compound  functional  remark  surface exchange rate per path for the adatom at 25 °C [s⁻¹]  surface exchange rate per path for the adatom at 100 °C [s⁻¹]  surface exchange rate per path for the adatom at 250 °C [s⁻¹]  surface exchange rate per path for the adatom at 400 °C [s⁻¹]
lone Cu adatom on an Ir-doped Cu(100) surface (1/4 of top-layer sites substituted)  transition-state theory on RPBE with r²SCAN+rVV10's prefactor  not checked against measurements; the adatom is partly embedded, or the surface buckles under it; probably depends on the cell's size; the added element's arrangement is assumed; the prefactor is assumed, and may be tenfold off  3.6e+06  5.8e+07  1.4e+09  8.2e+09
a single Zn adatom on Pd(100)  transition-state theory on RPBE with PBEsol's prefactor  the same calculation in r2SCAN+rVV10 missed its lab check on barriers; the slab's magnetism may be an artefact; the prefactor is assumed, and may be tenfold off  0.60  230  200000  8.8e+06
single Cu adatom on Al(111) with In in a quarter of its top layer  transition-state theory on RPBE  not checked against measurements; the adatom is metastable, as it's lower once it enters or rearranges the surface; the added element's arrangement is assumed; the prefactor is assumed, and may be tenfold off  1.2e+07  2.2e+08  6.2e+09  4.2e+10
single Mn adatom on Au(111) with both in-plane lattice constants reduced by 1.5%  transition-state theory on PBEsol with r²SCAN+rVV10's prefactor  not checked against measurements; the prefactor is assumed, and may be tenfold off  0.23  95  90000  4e+06